Simulation summary

ZrPt2Ba3O9 (#194) was studied in HSE06 hybrid DFT, where its theoretical minimum direct energy gap equals 3.69 eV, its theoretical SOC-corrected band gap equals 3.51 eV and its theoretical smallest same-k valence-to-conduction gap with SOC equals 3.59 eV.

AlZn2PdSr (#44) was studied in r2SCAN meta-GGA, where its elastic constant C44 equals 35.6 GPa, its elastic constant C55 equals 31.9 GPa and its elastic constant C66 equals 14.2 GPa.

Within r2SCAN meta-GGA, Pt3TiY2Ge4 (#115) is found to have a bulk elastic modulus of 137 GPa.

TcHBrCl6 (#1) was studied in r2SCAN+rVV10, where its electron occupation of the 4d subshell per technetium atom equals 5.2, its VBM-referenced center of mass of the occupied Tc 4d partial DOS equals -2.97 eV, its electron occupation of the 1s subshell per hydrogen atom equals 0.5, its VBM-referenced center of mass of the occupied H 1s partial DOS equals -6.54 eV, its electron occupation of the 4p subshell per bromine atom equals 4.9 and its VBM-referenced center of mass of the occupied Br 4p partial DOS equals -1.89 eV.